DFT results

Within DFT-LDA, the (001) surface plane of ZrSi2-type HfGe₂ (d_slab = 9.3 Å) is found to have an average nearest-neighbor distance of 2.611 angstrom, a film thickness t from the outermost nuclear positions of 7.685 angstrom and a shortest interatomic distance of 2.500 angstrom.